Q: What does HSE06+BSE give for BBrH5N (Cmc2_1) (on the lattice of BNH5Cl)?
A: The exciton binding energy (lowest direct state) is 1.510 eV, the EX (lowest bright state) is 5.239 eV, the absorption edge at α = 10 μm⁻¹ is 5.653 eV, the reflectance at 589 nm is 9.168 % and the refractive index at a wavelength of 589 nm is 1.869.

Q: What does SevenNet-l3i5 (machine-learned potential) give for N5Ti2V3 (P-6m2)?
A: The compression modulus is 272 GPa.

Q: What does HSE06+D3 give for CH5NS2 (Pc) (at 4 GPa)?
A: The theoretical smallest direct gap is 2.312 eV.

Q: What does HSE06+D3(BJ) give for O6P4S (P2_1/c) (at 3 GPa)?
A: The wavenumber of the lowest-lying optical phonon at the Brillouin zone centre (negative if imaginary) is 59.91 cm⁻¹.